DFT results

| Formula | Space group | Method | Remark | Energy of mixing from HfPd3 and HfPt3 in the Pm-3m structure [meV/atom] |
|---|---|---|---|---|
| Hf2Pd3Pt3 | #69 | rSCAN | doubtful: it includes the strain energy of another functional's geometry | -28.52 |
| Hf2PdPt5 | #139 | rSCAN | doubtful: it includes the strain energy of another functional's geometry | -16.08 |